DFT results

With DFT (LDA), we obtain for Ba4SrAu2S4O4 [Immm, No. 71] (remark: doubtful: it includes the strain energy of another functional's geometry) an enthalpy of mixing ΔH_mix from the I4/mmm end members Ba4SrAu2O8 and Ba4SrAu2S8 of 131.7 meV atom⁻¹.